Simulation summary

Ta [Im-3m], Mn migration by the interstitial mechanism by optB86b-vdW on r²SCAN geometries (remark: the same calculation in r2SCAN missed its lab check; a lower path may be missing) -> highest saddle-point energy relative to the substitutional solute 3.20 eV